Relaxed structures from a DFT study of one S atom on free-standing monolayer h-BN with a four-atom hole (one N and its three neighbours) whose 6 rim atoms each carry one H

They can include metastable forms, forms that only their symmetry keeps from distorting, and reference structures, such as a clean host or a free molecule. Many lattices were held, and may come from another functional. Learned potentials proposed many of the starting structures, and made any amorphous part.

A sheet (33 B, 6 H, 35 N and 1 S atoms), relaxed in r2SCAN+rVV10:
75
Lattice="14.9898 0 0 -7.4949 12.9816 0 0 0 14" pbc="T T F"
H 13.723 1.247 5.809
N -1.274 2.255 5.844
H 1.301 1.276 5.983
B -0.071 2.946 6.131
B 12.476 2.896 6.187
N -2.507 4.341 6.241
N -0.007 4.366 6.169
B -1.264 5.073 6.201
N -1.251 6.506 6.246
B 1.246 5.064 6.309
N 1.255 6.498 6.329
B -2.5 7.218 6.319
B 0.003 7.221 6.283
N -2.49 8.653 6.315
N 0.01 8.659 6.3
B -1.24 9.377 6.292
N -1.229 10.819 6.294
B -2.474 11.535 6.345
B 0.016 11.543 6.345
N 5.018 0.001 6.367
N 7.511 0.005 6.365
B 6.262 0.725 6.384
N 1.196 2.206 6.4
N 2.498 4.337 6.419
N 9.997 4.33 6.449
B 11.24 5.057 6.376
N -3.747 6.497 6.407
B 2.503 7.217 6.446
B -3.737 9.364 6.407
B 1.257 9.379 6.397
N -3.708 10.798 6.393
N 1.259 10.82 6.414
B 8.757 0.724 6.46
N 3.742 2.161 6.533
N 6.252 2.168 6.467
N 8.755 2.168 6.489
N 11.266 2.155 6.475
B 2.527 2.916 6.49
B 5.002 2.887 6.512
B 7.504 2.889 6.5
B 10.009 2.883 6.472
N 4.998 4.329 6.541
B 3.754 5.058 6.498
B 8.748 5.055 6.535
N 3.751 6.495 6.518
B 9.997 7.214 6.531
N 2.501 8.654 6.492
N 9.999 0.002 6.574
B 3.775 0.704 6.556
N 7.499 4.331 6.554
B 6.251 5.053 6.59
N 8.744 6.498 6.602
N -4.99 8.651 6.555
N -6.166 10.793 6.609
H 7.971 11.324 6.551
B -4.938 11.507 6.576
B 2.497 11.54 6.584
B 11.242 0.724 6.745
N 6.248 6.494 6.676
B 4.997 7.214 6.65
B 7.496 7.225 6.721
B 3.739 9.371 6.687
B 8.749 9.373 6.689
N -4.906 12.918 6.746
N 4.986 8.648 6.776
N 3.724 10.809 6.77
N 7.491 8.668 6.873
B 6.219 9.358 7.05
B 4.919 11.515 7.168
N 4.891 12.953 7.19
H 1.872 0.323 7.376
H 13.201 0.47 7.531
N 6.089 10.735 7.459
H 6.872 11.193 7.902
S 0.8 1.944 8.191

A sheet (33 B, 6 H, 35 N and 1 S atoms), relaxed in r2SCAN+rVV10:
75
Lattice="14.9898 0 0 -7.4949 12.9816 0 0 0 14" pbc="T T F"
H 1.246 1.53 5.261
N 1.255 2.346 5.853
H 13.702 1.288 5.951
N -1.262 2.268 6.188
B -0.009 2.963 6.185
B 2.51 2.925 6.285
N 3.746 2.163 6.437
H 1.691 0.46 6.542
B 5.003 2.885 6.62
B 12.498 2.886 6.616
N 2.508 4.338 6.577
N 0.004 4.351 6.568
B 1.256 5.06 6.649
H 7.932 11.261 6.602
B 3.786 0.756 6.721
N 6.25 2.161 6.735
N 5.005 4.324 6.707
B 3.755 5.048 6.732
B -1.245 5.051 6.737
N -6.188 10.763 6.694
N 5.003 0.002 6.777
B 6.259 0.719 6.779
B 7.506 2.878 6.822
N -2.491 4.325 6.759
N 1.254 6.49 6.822
B 8.755 0.713 6.908
N 11.277 2.141 6.875
N 8.758 2.155 6.88
B 10.017 2.868 6.879
N 7.502 4.32 6.855
N 10.005 4.314 6.879
B 6.253 5.042 6.851
B 8.753 5.039 6.909
B 11.252 5.039 6.882
N -1.244 6.486 6.868
N 3.751 6.482 6.886
B -2.492 7.202 6.933
B 0.004 7.208 6.88
B 2.501 7.205 6.908
N -2.492 8.644 6.948
N 0.001 8.649 6.94
B -3.739 9.358 6.945
B -1.246 9.37 6.938
N -3.729 10.801 6.902
N -1.247 10.816 6.915
B -4.983 11.478 6.869
B -2.49 11.536 6.879
B 0.004 11.535 6.917
N -4.985 12.969 6.909
N 0.007 12.977 6.856
N -3.74 6.479 6.957
N 6.249 6.481 6.987
N 8.747 6.482 6.981
B 4.997 7.201 7.005
B 7.496 7.208 7.049
B 10 7.198 6.992
N 2.495 8.642 7.011
N 9.999 8.64 6.988
B 1.249 9.368 6.983
B 8.743 9.353 6.956
N 1.247 10.811 6.988
N 2.502 12.973 7.029
B 11.25 0.711 7.134
B 3.739 9.358 7.141
B 2.494 11.53 7.08
N 4.989 8.635 7.161
N 7.491 8.656 7.158
N 3.727 10.797 7.219
B 6.23 9.35 7.364
B 4.947 11.506 7.52
N 4.92 12.941 7.515
N 6.137 10.736 7.743
H 13.254 0.463 7.765
H 6.949 11.199 8.13
S 2.31 0.181 8.739

A sheet (33 B, 6 H, 35 N and 1 S atoms), relaxed in r2SCAN+rVV10:
75
Lattice="14.9898 0 0 -7.4949 12.9816 0 0 0 14" pbc="T T F"
H 1.265 1.269 5.634
N 1.263 2.267 5.774
B 2.527 2.89 6.09
B 0.082 2.919 6.217
N 2.525 4.329 6.22
H 13.723 1.212 6.259
N 3.751 2.144 6.308
N 0.019 4.341 6.282
B 1.276 5.053 6.259
N 1.267 6.485 6.346
B 5.009 2.865 6.399
N 5.019 4.311 6.428
B 3.772 5.037 6.373
B 0.014 7.195 6.427
B 2.517 7.196 6.439
B 3.765 0.709 6.539
B 6.263 0.701 6.466
N 6.263 2.146 6.484
B -1.227 5.033 6.487
N -1.236 6.469 6.501
N 3.768 6.475 6.47
N 0.009 8.633 6.456
N 2.508 8.629 6.531
B -1.239 9.353 6.514
B 1.259 9.352 6.498
N -1.233 10.795 6.497
N 1.258 10.793 6.534
B 0.014 11.517 6.496
N -2.48 12.962 6.474
N 0.018 12.961 6.498
B 8.758 0.695 6.629
N -1.159 2.162 6.618
B 7.514 2.862 6.599
B 6.264 5.028 6.596
B -2.483 7.188 6.614
N -2.485 8.627 6.599
B -2.477 11.518 6.552
N 8.767 2.139 6.679
N -2.471 4.298 6.653
N 7.515 4.304 6.652
B 8.761 5.025 6.743
B 11.262 5.025 6.726
N -3.729 6.464 6.721
N 6.261 6.467 6.723
B 5.009 7.186 6.667
B -3.732 9.349 6.705
N -3.711 10.788 6.677
B 2.495 11.504 6.719
B 10.019 2.852 6.778
B 12.496 2.875 6.769
N 10.018 4.297 6.761
N 8.758 6.468 6.814
B 10.009 7.188 6.806
N -4.981 8.628 6.842
N 4.992 8.614 6.843
B 3.743 9.335 6.753
H 7.964 11.295 6.822
B -4.946 11.514 6.822
N 2.5 12.95 6.763
N 11.283 2.121 6.893
B 7.503 7.195 6.868
N -6.165 10.78 6.905
N 3.719 10.766 6.885
N -4.911 12.943 6.853
B 8.755 9.352 6.951
B 11.227 0.664 7.053
N 7.494 8.634 7.059
H 1.768 0.453 7.195
B 6.21 9.31 7.2
B 4.893 11.446 7.366
N 4.854 12.87 7.477
N 6.06 10.664 7.662
H 13.108 0.363 7.978
H 6.821 11.111 8.15
S -0.561 1.994 8.366

A sheet (33 B, 6 H, 35 N and 1 S atoms), relaxed in r2SCAN+rVV10:
75
Lattice="14.9898 0 0 -7.4949 12.9816 0 0 0 14" pbc="T T F"
H 1.279 1.327 5.371
N 1.274 2.302 5.63
N -1.26 2.284 5.712
H 13.787 1.276 5.752
B 0.009 2.959 5.778
B 2.522 2.914 5.993
N 0.023 4.375 6.057
N 2.53 4.354 6.146
N 3.758 2.172 6.219
B 12.551 2.889 6.24
B -1.222 5.068 6.247
B 1.277 5.074 6.155
B 5.013 2.892 6.316
N -2.465 4.334 6.338
N 5.027 4.337 6.348
B 3.775 5.06 6.31
N 1.278 6.511 6.299
N 5.029 0.012 6.418
B 3.771 0.738 6.439
B 6.273 0.732 6.415
N 6.274 2.175 6.403
N -1.223 6.506 6.361
N 3.776 6.5 6.428
B 0.027 7.224 6.358
B 2.524 7.217 6.412
N 0.028 8.667 6.432
N 7.528 0.011 6.477
N 8.787 2.168 6.543
B 7.526 2.892 6.478
B 10.049 2.877 6.538
N 7.528 4.332 6.506
N 10.036 4.319 6.514
B 6.274 5.054 6.486
B 11.285 5.05 6.483
N -3.715 6.492 6.547
B -2.469 7.218 6.48
N -2.468 8.659 6.513
N 2.52 8.658 6.524
B -1.223 9.384 6.473
B 1.272 9.381 6.501
N -1.215 10.828 6.475
B -2.464 11.55 6.495
B 0.024 11.55 6.497
B 8.768 0.732 6.577
N 11.326 2.133 6.585
B 8.78 5.05 6.556
N 6.273 6.495 6.616
N 8.773 6.494 6.646
B 5.019 7.209 6.599
B 10.026 7.215 6.644
B -3.716 9.378 6.599
N -3.695 10.816 6.583
N 1.273 10.828 6.562
B 7.521 7.22 6.727
N -4.966 8.655 6.699
B 3.755 9.355 6.727
N -6.153 10.807 6.734
H 7.989 11.35 6.69
B -4.934 11.54 6.682
B 2.499 11.54 6.744
N -4.908 12.965 6.699
N 10.017 0.01 6.778
N 5.007 8.644 6.783
B 8.772 9.385 6.796
H 1.727 0.462 6.934
B 11.235 0.758 6.943
N 7.511 8.664 6.91
N 3.728 10.801 6.885
B 6.241 9.342 7.074
B 4.911 11.433 7.344
N 6.1 10.718 7.511
N 4.819 12.925 7.736
H 6.831 11.251 7.981
S 13.908 0.621 8.327
H 4.311 12.868 8.629

A sheet (33 B, 6 H, 35 N and 1 S atoms), relaxed in r2SCAN+rVV10:
75
Lattice="14.9898 0 0 -7.4949 12.9816 0 0 0 14" pbc="T T F"
S -5.128 12.776 5.23
H 1.255 1.56 6.039
H 13.698 1.326 6.66
N 1.239 2.342 6.702
N -1.272 2.286 6.97
B -0.013 2.973 7.006
B 3.809 0.733 7.132
N 3.747 2.17 7.148
B 2.498 2.933 7.068
N -4.957 12.913 7.06
H 7.955 11.213 7.166
B -4.966 11.445 7.33
N -2.481 12.974 7.339
H 1.736 0.462 7.407
B 6.264 0.717 7.433
N 6.25 2.16 7.442
B 4.999 2.885 7.368
B 12.49 2.895 7.401
N 2.504 4.336 7.413
N -0.002 4.354 7.418
N 5 4.321 7.525
B 1.252 5.058 7.5
N -6.193 10.765 7.498
N -3.722 10.792 7.545
B -2.483 11.528 7.487
B 8.752 0.713 7.639
N 11.267 2.146 7.632
N 8.752 2.156 7.628
B 7.501 2.879 7.575
N -2.497 4.329 7.587
B 3.75 5.045 7.564
B -1.25 5.054 7.582
N -1.244 10.813 7.609
B 0.006 11.533 7.628
N 0.008 12.975 7.557
B 10.009 2.872 7.65
N 7.498 4.319 7.657
N 9.998 4.317 7.687
B 6.247 5.04 7.671
B 8.747 5.04 7.729
B 11.246 5.041 7.711
N -1.248 6.488 7.719
N 1.25 6.488 7.675
N 3.747 6.479 7.729
B 0.001 7.207 7.718
B 2.498 7.203 7.748
N -2.493 8.644 7.75
N -0.001 8.649 7.744
B -3.739 9.355 7.707
B -1.247 9.369 7.703
N 1.245 10.811 7.744
N 6.245 6.479 7.824
N 8.743 6.483 7.825
N 11.245 6.481 7.801
B -2.495 7.202 7.77
B 4.993 7.198 7.841
B 9.996 7.2 7.833
N -4.992 8.644 7.815
N 2.491 8.641 7.829
B 1.247 9.368 7.773
B 8.741 9.357 7.781
B 2.49 11.53 7.839
N 2.497 12.973 7.774
B 11.242 0.715 7.874
B 7.492 7.208 7.885
B 3.735 9.358 7.945
N 4.984 8.633 7.983
N 7.49 8.657 7.982
N 3.721 10.799 7.996
B 6.225 9.352 8.156
N 4.915 12.946 8.243
B 4.943 11.514 8.264
H 13.255 0.477 8.444
N 6.135 10.749 8.48
H 6.975 11.224 8.77
